First-principles data

compound; system; method; remark; result
a-Al2O3/a-InGa3Zn2O8 stack; "O atom (bonded to 1 H at 0.98 Å, 1 Ga at 1.91 Å and 1 Zn at 2.04 Å; bonded to the added H; 1.6 Å into the amorphous InGa3Zn2O8 from the interface) at Sn on Ga's site with added H (charge 0; 1.1 Å into the amorphous InGa3Zn2O8 from the interface) in a stack"; r²SCAN ΔSCF on HSE06 geometries; "atoms' shifts narrowly missed their lab check; one small model of the interface"; ΔEB(O 1s) referenced to the average line position inside the a-InGa3Zn2O8 layer without the defect 0.51 eV
a-Al2O3/a-In3GaZn2O8 stack; "O atom (bonded to 2 Al at 1.82 to 1.91 Å, 1 In at 2.16 Å and 1 Zn at 2.18 Å; 2.5 Å from the defect's centre; 0.6 Å into the amorphous Al2O3 from the interface) at an O vacancy (charge +2; 0.4 Å into the amorphous Al2O3 from the interface) in a stack"; PBEsol ΔSCF on HSE06 geometries; "atoms' shifts narrowly missed their lab check; one small model of the interface; includes a wider rearrangement of the stack"; "XPS binding-energy shift of O 1s from the same atom's defect-free value 0.42 eV; initial-state part of the defect-induced O 1s BE shift (same atom, with vs. without the defect) 0.52 eV; ΔEB^final(O 1s), screening term only, vs. the same atom without the defect -0.10 eV"